Calculated properties

Task: estimate the one-shot HSE06 on r²SCAN+rVV10 orbitals and geometries result for a freestanding (011)-oriented Hf0.5Zr0.5O2 thin film 8 cation layers thick, cut from the ferroelectric orthorhombic Pca2_1 phase (polar axis: c, ordering: alternate Hf/Zr planes, surface substitution: O → 2 F, count on each face: 3 per 37 Å² cell) (remark: not checked against measurements; the k-mesh can miss a band edge).
Answer: EA (negative polar face) 4.49 eV